B6 Cr2 Sr1 in Immm, orthorhombic
functional: DFT-r2SCAN
orbital-resolved DOS at E_F for Sr 4d (eV⁻¹ per Sr atom): 0.15
orbital-resolved DOS at E_F for Cr 3d (eV⁻¹ per Cr atom): 1.01
orbital-resolved DOS at E_F for B 2p (eV⁻¹ per B atom): 0.13